First-principles data

compound  space group  functional  remark  E_form [eV/atom]
orthorhombic CaCu2O4  Pmna, #53  DFT-PBEsol  -  -1.32
YbCuBi  P63mc  MACE-MPA-0 (machine-learned potential)  -  -0.55
monoclinic CaPdGe  P2_1/c, #14  SOGGA  doubtful: it includes the strain energy of another functional's geometry  -0.78
B2 VRu  Pm-3m, #221  PET-OMat-S (machine-learned potential)  -  -0.22
tetragonal Ag4Al  I4/m, #87  SevenNet-l3i5 (machine-learned potential)  -  -0.06
Hf2Ni2Zn3  C2/m  DFT (LDA)  doubtful: it includes the strain energy of another functional's geometry  -0.40
monoclinic KLiZnO2  C2/m, #12  DFT-PBEsol  -  -1.58
Ta5W4Zn  P4/mmm  SevenNet-l3i5 (machine-learned potential)  -  -0.12
Ag4SiSe4  Cm  MACE-MPA-0 (machine-learned potential)  -  -0.18
trigonal Al7InP8  P-3m1, #164  DFT-PBEsol  -  -0.32
V3SiGe5  C2  PET-OMat-S (machine-learned potential)  -  -0.19
rhombohedral Sc2SbTe  R-3m, #166  DFT-PBEsol  -  -1.11
cubic Ta3Ir  Pm-3n, #223  BEEF-vdW  -  -0.46
FePtNi2  I4/mmm  hybrid DFT (HSE06)  doubtful: it includes the strain energy of another functional's geometry  -0.30
tetragonal SmZn2Al2  I4/mmm, #139  DFT-PBEsol  not the ground state  -0.38
orthorhombic Mg5Sb  Cmmm, #65  MACE-MPA-0 (machine-learned potential)  -  -0.09
rhombohedral Hf3ZrC2N2  R3m, #160  DFT-PBEsol  -  -1.50
Mo3WTe8  Pm  r²SCAN+D3(BJ)  -  -0.24
orthorhombic Sc3CoAg2  Cmmm, #65  TM  doubtful: it includes the strain energy of another functional's geometry  -0.22
rhombohedral AgSb2Te4  R-3m, #166  rVV10  -  -0.08
tetragonal Hf2ZnIn  P4/mmm, #123  hybrid DFT (HSE06)  doubtful: it includes the strain energy of another functional's geometry  -0.16
ScSbO4  P21/c  r²SCAN+D3(BJ)  -  -2.61
monoclinic In2Al6As6BiSb  Cm, #8  DFT-PBEsol  -  -0.22
monoclinic YInCu2Sn2S6  C2, #5  DFT-PBEsol  -  -0.76